DFT-PBEsol gives the band of the Ge-Si stretch of SiH bonded to Ge and two Si (mixed with the motion of the slab's own bonds; one mode per cell) at the reacting site after the step SiH2* → SiH* + H* (bridging neighbouring atoms of two dimers in one row (Si and Ge)) on otherwise clean Si(001)-(2×1) surface (supercell cross-section 2.4 nm²) (remark: not checked against measurements; the product may have lower forms; less sure, as it couples to atoms that were held) an infrared band strength per cell for out-of-plane polarisation of 0.3 km/mol. DFT-PBEsol predicts that the band of the Si-N stretch of NH2 bonded to Si (mixed with the motion of the slab's own bonds; rock of NH2 bonded to Si; one mode per cell) at the reacting site after the step N-MoF5* + N2H4 → N-MoF4(NHNH2)* + HF (earlier: MoF6 binds at N-H and loses F as HF; one surface proton had also moved) on β-Si3N4(0001) with 6.0 NH2 and 6.0 NH per nm² (1.5 nm² cell) (remark: not checked against measurements; the product may have lower forms; rough, from few k-points) has a per-cell infrared absorption intensity summed over x and y in the surface plane of 120 km/mol. r2SCAN+rVV10 predicts that the band of the Si-H stretch of SiH3 bonded to O (3 modes per cell) at the reacting site after the step O-H* + SiH3(NiPr2) → O-SiH3* + HNiPr2 on (101) surface of α-cristobalite SiO2 with 4.9 Q³ silanols/nm² (supercell cross-section 1.6 nm²) (remark: not checked against measurements; the product may have lower forms) has an infrared band strength per cell for out-of-plane polarisation of 37 km/mol. DFT-PBEsol gives the band of the bend of GeH bonded to three Ge (2 modes per cell) at the reacting site before the step Ge-H* + SiMe3(NMe2) → Ge-NMe2* + SiHMe3 on H–Ge(100)(2×1) with one Ge–H bond per dimer atom (supercell cross-section 1.3 nm²) (remark: not checked against measurements; rough, from few k-points) a per-cell infrared absorption intensity summed over x and y in the surface plane of 1100 km/mol. r2SCAN+rVV10 gives the band of the bend of OH bonded to two Al (the 6th highest in wavenumber of 6 such; one mode per cell) on a-Al2O3 with 7.2 surface OH sites per nm² (supercell cross-section 1.1 nm²) (remark: not checked against measurements; one small patch, and a learned potential made the glass) an infrared band strength per cell for out-of-plane polarisation of 65 km/mol. DFT-PBEsol predicts that the band of the skeletal bend at Al bonded to four N (mixed with the antisymmetric Al-N stretch of N bonded to three Al and Si; skeletal bend at Si bonded to three C and N; the lower in wavenumber of 2 such; one mode per cell) at the reacting site after the step SiMe3(NMe2) → SiMe3* + NMe2* on bare AlN(10-10) (supercell cross-section 0.9 nm²) (remark: not checked against measurements; the product may have lower forms) has an infrared band strength per cell for out-of-plane polarisation of 1.4 km/mol.